DFT results

W (space group Im-3m), neutral W vacancy, 32-atom cell, from the pure elements
functional: EAM (force field)
defect formation energy: 3.58 eV
experiment: W (Im-3m): vacancy formation energy = 4 eV (positron annihilation)

Al2InGaO6 (space group R3, No. 146), point defect Al_Ga^0, 40-atom cell, from the pure elements
functional: MACE-MPA-0 (machine-learned potential)
defect formation energy: -2.75 eV

MgCuAl4O8 (space group F-43m, No. 216), point defect V_O^0 (next to 3 Al and 1 Cu), 28-atom cell, from the pure elements
functional: MACE-MPA-0 (machine-learned potential)
defect formation energy: 4.34 eV

SnSSe (space group P6_3mc, No. 186), point defect S_Se^0, under +1.6% of biaxial strain in the (0001) plane (on the ordered crystal's own axes), 24-atom cell, from the pure elements
functional: PBE+D3(BJ)
defect formation energy: -0.23 eV

TiSiC2 (space group R3m), neutral C interstitial, 28-atom cell, from the pure elements
functional: rev-vdW-DF2
remark: doubtful: it includes the strain energy of another functional's geometry
defect formation energy: 2.65 eV

Ga4AlPSb4 (space group Cm), neutral Sb vacancy (site 3 of 4), 30-atom cell, from the pure elements
functional: PET-MAD-S 1.6 (machine-learned potential)
defect formation energy: 3.19 eV

ZrNb3C2N2 (space group P3m1), neutral H interstitial, 32-atom cell, from the pure elements
functional: r2SCAN
defect formation energy: 0.83 eV

Sn2GeSe6 (space group C2/m, No. 12), point defect F_i^0, 27-atom cell, from the pure elements
functional: PBE+D3(BJ)
defect formation energy: -2.09 eV

CaHfNi2C2 (space group P-4m2, No. 115), point defect V_Ca^0, 24-atom cell, from the pure elements
functional: SevenNet-l3i5 (machine-learned potential)
defect formation energy: 3.38 eV

BaLaGaO4 (space group I4mm, No. 107), point defect V_O^0 (next to 1 Ga), 35-atom cell, from the pure elements
functional: SevenNet-0 (machine-learned potential)
defect formation energy: 4.69 eV

Sn2PtS3Se3, point defect V_Se^0 (site 1 of 3) in a sheet, 27-atom cell, from the pure elements
functional: r2SCAN+SOC
remark: doubtful: it includes the strain energy of another functional's geometry
defect formation energy: 1.92 eV

Mo4S5Se3 (space group P3m1), neutral Se-on-Mo antisite (site 4 of 4), 36-atom cell, from the pure elements
functional: PBE+D3(BJ)
defect formation energy: 5.53 eV

HfNBr, point defect V_Hf^0 in a sheet, 24-atom cell, from the pure elements
functional: PW91
remark: doubtful: it includes the strain energy of another functional's geometry
defect formation energy: 11.93 eV

LaNiBN (space group P4/nmm), neutral B-on-Ni antisite, 32-atom cell, from the pure elements
functional: PBE
defect formation energy: 1.38 eV

In5AlSb6 (space group Pm), neutral Sb vacancy (site 3 of 6), 24-atom cell, from the pure elements
functional: LDA
remark: doubtful
defect formation energy: 2.32 eV

Li5SbO5 (space group C2/m, No. 12), point defect H_i^0, 44-atom cell, from the pure elements
functional: PBE
remark: doubtful: it includes the strain energy of another functional's geometry
defect formation energy: 1.85 eV